amorphous HfO2 with 6.7 OH per nm², reaction O-H* + HfCp(OMe)3 → O-Hf(C5H5)(OMe)2* + MeOH (HfCp(OMe)3 = (cyclopentadienyl)trimethoxohafnium) at a full inhibitor layer of aniline (bound by aniline + OH* → C6H6N* + H2O; 4.2 per nm²), 1.19 nm² cell / r2SCAN+rVV10 (remark: not checked against measurements; a surface atom is drawn up, over an unknown barrier; an unconfirmed saddle; one patch of a glass that a learned potential made) / energy of the transition state with respect to the separated reactants 1.56 eV / activation barrier relative to the adsorbed state 2.29 eV / ΔETS, inhibited minus uninhibited surface, each at its best site 3.56 eV
pristine Ru(0001), reaction RuO4 → RuO3* + O* at a full inhibitor layer of diethyl sulfide (bound by Et2S → C2H5S* + C2H5*; 2.5 per nm²), less one molecule per cell,, 1.57 nm² cell / r2SCAN+rVV10 (remark: not checked against measurements; from a constrained structure, not a true saddle; the inhibitors move aside, over an unknown barrier) / energy of the transition state with respect to the separated reactants -4.94 eV / ΔETS, inhibited minus uninhibited surface, each at its best site 0.32 eV
pristine W(110), reaction Ta(NtBu)(NMe2)3 → Ta(NtBu)(NMe2)2* + NMe2* (Ta(NtBu)(NMe2)3 = (tert-butylimido)tris(dimethylamido)tantalum) at a full inhibitor layer of aniline (bound by aniline → C6H6N* + ½ H2; 2.7 per nm²), 1.48 nm² cell / optB88-vdW//r2SCAN+rVV10 (remark: not checked against measurements; the inhibitors move aside, over an unknown barrier) / energy of the transition state with respect to the separated reactants 0.57 eV / activation barrier relative to the adsorbed state 1.75 eV / ΔETS, inhibited minus uninhibited surface, each at its best site 4.28 eV / E(adsorbed products) − E(separated reactants) -0.36 eV
amorphous SiO2 surface with an OH density of 4.1 nm⁻², reaction [C8H17O3P]H* + HfCl4 → [C8H17O3P]HfCl3* + HCl at a full inhibitor layer of octylphosphonic acid (bound by OctPO3H2 + OH* → PC8H18O3* + H2O; 4.1 per nm²), 1.45 nm² cell / r2SCAN+rVV10 (remark: not checked against measurements; a higher saddle may lie on the way; from a constrained structure, not a true saddle; one patch of a glass that a learned potential made; the slab has a lower form; the top may be a constrained point on the way into the layer) / energy of the transition state with respect to the separated reactants 0.02 eV
pristine Cu(111), reaction Ir(MeCp)(chd) → Ir(chd)* + MeCp* (Ir(MeCp)(chd) = (1,3-cyclohexadiene)(methylcyclopentadienyl)iridium) at a full inhibitor layer of aniline (bound by aniline → C6H6N* + ½ H2; 5.4 per nm²), 1.48 nm² cell / r2SCAN+rVV10 (remark: not checked against measurements; a surface atom is drawn up, over an unknown barrier; from a constrained structure, not a true saddle) / energy of the transition state with respect to the separated reactants 3.26 eV / activation barrier relative to the adsorbed state 3.78 eV / ΔETS, inhibited minus uninhibited surface, each at its best site 3.30 eV
clean (100) surface of TiN, reaction Mo(CO)6 → Mo(CO)5* + CO* at a full inhibitor layer of 1-hexyne (bound by BuCCH → C6H9* + ½ H2; 5.6 per nm²), less one molecule per cell,, 1.78 nm² cell / r2SCAN+rVV10 (remark: not checked against measurements; from a constrained structure, not a true saddle) / energy of the transition state with respect to the separated reactants 0.80 eV / activation barrier relative to the adsorbed state 1.43 eV / ΔETS, inhibited minus uninhibited surface, each at its best site 1.89 eV
pristine Mo(110), reaction [C6H5N]H* + InCp → [C6H5N]In* + CpH (InCp = (cyclopentadienyl)indium) at a full inhibitor layer of aniline (bound by aniline → C6H6N* + ½ H2; 2.6 per nm²), 1.54 nm² cell / r2SCAN+rVV10 (remark: not checked against measurements; an unconfirmed saddle) / energy of the transition state with respect to the separated reactants 1.17 eV / activation barrier relative to the adsorbed state 1.73 eV
a-MoO3 surface (4.1 OH nm⁻²) representing the native oxide of molybdenum, reaction Ru(EtCp)2 → C14H17Ru* + H* (by C-H scission; Ru(EtCp)2 = bis(ethylcyclopentadienyl)ruthenium) at a full inhibitor layer of ethanol (bound by EtOH + OH* → C2H5O* + H2O; 3.4 per nm²), less one molecule per cell,, 1.46 nm² cell / r2SCAN+rVV10 (remark: not checked against measurements; from a constrained structure, not a true saddle; its electronic state is in doubt; one patch of a glass that a learned potential made) / energy of the transition state with respect to the separated reactants 0.11 eV / ΔETS, inhibited minus uninhibited surface, each at its best site 0.06 eV
OH-terminated wz-CoO(0001), 5.7 bridge-bonded OH per nm², a model for cobalt's native oxide, reaction O-H* + Ru(tmm)(CO)3 → O-Ru(CO)3(tmm·H)* (Ru(tmm)(CO)3 = tricarbonyl(trimethylenemethane)ruthenium) at a full inhibitor layer of 3-hexyne (bound by hexyne + H* → C6H11*; 2.8 per nm²), 1.40 nm² cell / rev-vdW-DF2//r2SCAN+rVV10 (remark: not checked against measurements; from a constrained structure, not a true saddle; this method nearly closes the oxide's gap) / energy of the transition state with respect to the separated reactants 3.41 eV / activation barrier relative to the adsorbed state 3.73 eV / ΔETS, inhibited minus uninhibited surface, each at its best site 2.97 eV